r2SCAN+rVV10 gives C$_{28}$H$_{20}$N$_6$ (#2) an effective mass of holes in a direction inclined at 8° to [01$\bar{1}$] of 2.4 m₀, a hole mass 9° off the a-axis of 3.5 m₀ and an effective mass of holes in a direction inclined at 20° to [1$\bar{1}$$\bar{1}$] of 47 m₀. r2SCAN+rVV10 predicts that K$_4$Ce$_3$InSe$_8$ (#166) has an electronic DOS at the Fermi energy of 0.36 per eV per atom. DFT (r2SCAN) predicts that MgRhGe (#139) has a reflectivity (450 nm) of 49 %, a reflectivity (550 nm) of 44 %, a reflectivity (633 nm) of 51 % and a reflectivity (650 nm) of 51 %. DFT (r2SCAN) predicts that Rb$_2$PbBe$_2$F$_8$ (#166) has a shortest Be–F bond length of 1.53 Å, a shortest Pb–F bond length of 2.56 Å and a shortest Rb–F bond length of 2.68 Å. hybrid DFT (HSE06) predicts that Rb$_2$CdI$_2$Cl$_2$ (#139) has a computed min. direct gap of 3.40 eV, a computed band gap with SOC of 3.08 eV and a computed minimum direct band gap with spin-orbit coupling of 3.08 eV. r2SCAN+U predicts that NaScPuBr$_6$ (#163) has a ⟨q$_{Bader}$⟩(Na) of 0.89 e, a ⟨q$_{Bader}$⟩(Sc) of 1.82 e, a ⟨q$_{Bader}$⟩(Pu) of 1.69 e and a ⟨q$_{Bader}$⟩(Br) of -0.73 e. r2SCAN + spin-orbit coupling gives KTl$_2$PaBr$_8$ (#10) a magnitude of the valence-band spin splitting of 0.00 meV, a valence-band spin-splitting constant of 0.00 eV Å, a spin-orbit-induced spin splitting in the conduction band of 0.00 meV and a coefficient α of the linear-in-k spin splitting in the conduction band of 0.00 eV Å. DFT (r2SCAN) predicts that Ta$_3$P$_6$TeO$_{24}$ (#146) has a shortest P–O bond length of 1.51 Å, a shortest Ta–O bond length of 1.94 Å and a shortest Te–O bond length of 2.08 Å. r2SCAN+rVV10 predicts that Ba2ZnGeO (P21/m) has an average electron effective mass of 0.58 m₀. hybrid DFT (HSE06) predicts that MgMn2Se3 (Immm) has a computed min. direct gap of 2.47 eV. hybrid DFT (HSE06) gives Au$_2$GeP$_2$ (#12) a computed VBM–CBM gap of 0.00 eV. DFT (r2SCAN) predicts that Cu$_{11}$Ga$_9$ (#10) has a copper 3d occupation number per atom of 9.7, a DOS-weighted average of E − E$_F$ over occupied Cu 3d states of -3.77 eV, a gallium 4s occupation number per atom of 1.2, a DOS-weighted average of E − E$_F$ over occupied Ga 4s states of -6.81 eV, a gallium 4p occupation number per atom of 2.4 and a DOS-weighted average of E − E$_F$ over occupied Ga 4p states of -4.01 eV. r2SCAN+U+rVV10 predicts that Hg$_3$MnO$_2$F$_6$ (#164) has a m$_e$* in the ab plane of 0.78 m₀ and an effective mass of electrons along the crystallographic c axis of 1.6 m₀. DFT (r2SCAN) predicts that LaRuSbO (#129) has an electronic DOS at the Fermi energy of 0.29 per eV per atom. DFT (r2SCAN) gives Nb10Ga6N (P-31m) an unscreened plasma frequency of 2.87 eV, a root-mean-square Fermi velocity of 3.78 ×10⁵ m/s, a λ × ρ$_0$ of 24.5 ×10⁻¹⁶ Ω m², a min. plasma freq. of 1.92 eV, a maximum plasma frequency of 4.17 eV and a ρλ product along the best axis of 12.4 ×10⁻¹⁶ Ω m². DFT (r2SCAN) predicts that Ta$_3$GaC (#63) has an absorption cross section per unit volume of a small sphere in water from 400 to 700 nm of 13 μm²/μm³ and an absorption cross section per unit volume of a small sphere in water from 700 to 1350 nm of 4.7 μm²/μm³.